DFT results

ZrSn2N4(110) slab (space group Imma)
functional: r²SCAN+rVV10
surface energy σ: 1.71 J m-2

Cu2Ge2Te3(01-15) slab (space group R-3m)
functional: r²SCAN
surface energy σ: 0.20 J m-2

Pb3Hf2O10(310) slab (space group Pbcn)
functional: r²SCAN
surface energy σ: 1.23 J m-2

Sc17Ti4Ta4C21(100) slab (space group P-1)
functional: r²SCAN
surface energy σ: 2.06 J m-2

NbIr(112) slab (space group P4/mmm)
functional: r²SCAN
surface energy σ: 2.63 J m-2

Sc3TeS (space group P21/m), (20-3) surface
functional: r²SCAN
surface energy σ: 0.89 J m-2

ordered GaSb0.125As0.875(100) slab (space group F-43m)
functional: r²SCAN
surface energy σ: 0.88 J m-2

SnCl2 (stannous chloride) (space group P-3m1), (0001) surface plane
functional: r²SCAN+rVV10
surface energy σ: 0.09 J m-2

Hf3Sn2O8(10-1) slab (space group P21/c)
functional: r²SCAN
surface energy σ: 1.20 J m-2

CaCu2SnSe4(213) slab (space group I-4)
functional: r²SCAN
remark: may be polar
surface energy σ: 0.37 J m-2

Ga32As8P23N(110) slab (space group P-42m)
functional: r²SCAN
surface energy σ: 0.83 J m-2

CdZn3O4 (space group P21), (100) surface
functional: r²SCAN
surface energy σ: 1.06 J m-2

LiSbS2 (space group C2/m), (001) surface
functional: r²SCAN+D4
surface energy σ: 0.19 J m-2

OsInGaAl(101) slab (space group Pmn21)
functional: r²SCAN+rVV10
remark: may be polar
surface energy σ: 1.73 J m-2

ErAl3Ge3(0001) slab (space group R-3)
functional: r²SCAN
surface energy σ: 0.93 J m-2

ScTi2Tc4(02-27) slab (space group R-3m)
functional: r²SCAN
surface energy σ: 2.77 J m-2

CuAs2O4 (space group P42/mbc), (110) surface
functional: r²SCAN+U
surface energy σ: 0.16 J m-2

Ca3La2Ge5 (space group Cmcm), (511) surface
functional: r²SCAN
surface energy σ: 0.70 J m-2

clinopyroxene NaTiSi2O6(110) slab
functional: r²SCAN
surface energy σ: 0.92 J m-2

KMn8O16(1-10) slab (space group P1)
functional: r²SCAN+U
remark: may be polar
surface energy σ: 0.80 J m-2

double perovskite Ca2FeTaO6(112) slab
functional: r²SCAN+U
surface energy σ: 1.37 J m-2

PdIn14Ge6S28(011) slab (space group P-1)
functional: r²SCAN
surface energy σ: 0.23 J m-2

AgBiS2 (silver bismuth sulfide) (space group P4/mmm), (100) surface plane
functional: r²SCAN+rVV10
remark: perhaps lowered by a distortion
surface energy σ: 0.42 J m-2

PbCdTeO6 (space group P-31c), (0001) surface, another cut
functional: r²SCAN+rVV10
remark: may be polar
surface energy σ: 1.41 J m-2

ScW3N6(0001) slab (space group P63/mcm)
functional: r²SCAN
surface energy σ: 1.30 J m-2

SnGe4O9 (space group C2), (100) surface
functional: r²SCAN
surface energy σ: 0.84 J m-2

AlMo3Si2ON8H3 (space group Cm), (11-1) surface
functional: r²SCAN+D4
remark: may be polar
surface energy σ: 2.57 J m-2

Cs2Cd3TeS3 (space group Pna21), (100) surface
functional: r²SCAN+rVV10
surface energy σ: 0.31 J m-2

cubic SFMO(100) slab
functional: r²SCAN
surface energy σ: 1.21 J m-2

Li2Zr3N4(0001) slab (space group R3m)
functional: r²SCAN
surface energy σ: 0.24 J m-2

Ba2Ir3O10(11-1) slab (space group C2/m)
functional: r²SCAN
surface energy σ: 0.85 J m-2

ordered Sr0.5Ca0.5I2(010) slab (space group P212121)
functional: r²SCAN+rVV10
surface energy σ: 0.34 J m-2